Formula	Symmetry	System	Method	Position of filled surface states above the valence band edge [eV]	Empty surface state depth below EC [eV]	Isotropic part of the surface stress tensor (positive for tension) [N/m]
LaInF6(210) slab	Fm-3m	F-terminated, with F, F, LaInF2 and F beneath	r²SCAN	2.00	0.69	1.0